1. monoclinic Na2USnS4 (space group P2/m): r²SCAN formation energy per atom -1.37 eV per atom
2. orthorhombic ordered KI0.25Cl0.75 (space group Cmmm): r2SCAN+rVV10 formation energy per atom -2.11 eV per atom
3. monoclinic Np2NCl3 (space group C2/m): r²SCAN formation energy per atom -2.23 eV per atom
4. Ti4CoIr (space group P4/mmm): r²SCAN formation energy per atom -0.51 eV per atom